Calculated properties

When Cu_Al in Y₄Al₄O₁₁ [P1, #1] is calculated with r2SCAN, against HSE06's band edges, the min(ET − EV, EC − ET) for the deepest defect level is 0.79 eV.
When Oᵢ in Ni₅Si₂ [Cccm, #66] is calculated with r2SCAN, the binding energy (BE) of one additional O atom is 0.85 eV, the excess volume of the cell with one added O atom over the pristine cell is 5.9 Å^3 and the net spin moment change of the simulation cell after inserting one oxygen atom is 0.00 μB.
We ran r2SCAN on V₃Zn₂N [P4₁32, #213] and found that its crystallographic density Dx is 7.13 g/cm3, its signed distance to the hull of all other phases (positive above) is -40 meV/atom, its cohesive energy Ec is 4.27 eV atom⁻¹ and its D(EF) is 0.27 per eV per atom.
We ran r2SCAN on RuNbO₄ [C2/m, #12] (spin polarisation off) and found that its crystallographic density Dx is 6.43 g/cm3, its cohesive energy Ec is 6.04 eV atom⁻¹ and its D(EF) is 0.562 per eV per atom.
We ran r2SCAN+U on perovskite NaUO₃ and found that its reaction energy for O₂ evolution is 6.79 eV per molecule and its mass of O₂ liberated in step 1 per unit mass of starting material is 1.7 %.
We ran r2SCAN on the (21-1) surface of MoMn3B4 [Pm] and found that its surface energy per unit area is 2.54 J m⁻².
When the (001) facet of Zn₂TeS [I4̄2d, #122] is calculated with r2SCAN+rVV10, the surface energy per unit area is 0.67 J m⁻².
We ran HSE06 on Ba₇SnW₈N₂₄ [P1, #1] and found that its theoretical Eg (with SOC) is 2.15 eV, its crystallographic density Dx is 7.11 g/cm3 and its signed distance to the hull of all other phases (positive above) is 100 meV/atom.